cation-codoped polar orthorhombic HfO<sub>2</sub> containing In (12.5% of cation sites) and Nb (12.5% of cation sites), stress-free, one quasi-random Hf24In4Nb4O64 cell, lowest unconstrained path found for polarization reversal in 32 formula units | HSE06 on r2SCAN+rVV10 geometries (remark: not checked against measurements; the saddle is unconfirmed) | energy barrier for polarization reversal: 8.4 meV per formula unit
ferroelectric orthorhombic phase of HfO<sub>2</sub> with 25% Zr on cation sites, the dopants filling neighbouring cation layers perpendicular to [100] one after another, stress-free, Hf24Zr8O64 cell, uniform polarization reversal with the polar and spacer layers swapping roles | DFT-r2SCAN (remark: not checked against measurements; another path to the same state is lower) | energy barrier for polarization reversal: 67.8 meV per formula unit